DFT results

When hexagonal Hf2S in P63/mmc is calculated with r2SCAN, the mean atomic volume is 19.3 Å^3/atom.